Computed values

r2SCAN+rVV10 with HSE06 band edges predicts that As_Se in SnCsSe3 [P-1] (site 2i at 0.19 0.62 0.61) has a 0–0 transition energy for hole capture starting from charge state -1 of 1.37 eV, a reorganization energy for hole capture by the q = -1 defect of 0.36 eV, a mean phonon energy E_ph for capture of a hole by the -1 charge state of 20 meV, a lower limit of the Huang-Rhys parameter for hole capture at q = -1 of 18.0, a classical barrier for nonradiative hole capture in charge state -1 of 0.70 eV and an E_em (radiative h⁺ capture, initial charge -1) of 1.01 eV.

r2SCAN with HSE06 band edges predicts that Mg_Bi in low-temperature monoclinic BiPO4 (remark: further charges may be stable) has an E_ZPL (electron capture, initial charge 0) of 4.31 eV, a relaxation energy for electron capture in charge state 0 of 1.43 eV, a mean phonon energy E_ph for capture of an electron by the 0 charge state of 68 meV, a classical energy barrier to non-radiative electron capture by the defect in charge state 0 of 1.46 eV, a photoluminescence peak energy for radiative recombination of a conduction-band electron with the defect in charge state 0 of 2.88 eV and a PL band width W(300 K) for electron capture by the 0 state of 0.79 eV.